Computed values

Compound  Symmetry  Case  Theory  Remark  Result
MgBe3S2Te2  R3m  -  GGA-PBEsol  doubtful  average high-frequency dielectric constant 6.512; zero-frequency electronic refractive index (directional average) 2.552
W2Nb2CN  P3m1  -  PET-MAD-S 1.6 (machine-learned potential)  -  stiffness matrix element C44 52.12 GPa; VRH Poisson's ratio 0.382; longitudinal sound speed in the polycrystalline material 5.358 km s⁻¹; aggregate shear-wave velocity V_S 2.340 km s⁻¹; Debye temperature from elastic constants 333.7 K
K₂SiCl₆  #225  -  GGA-PBEsol  without LO-TO splitting  maximum zone-center phonon frequency (no LO-TO splitting) 420 cm^-1
YAuNiGe₂ (yttrium gold nickel germanide)  #119  on the lattice of YCuNiGe2  HSE  -  density of states within about 0.2 eV of the Fermi energy 0.279 states/eV per atom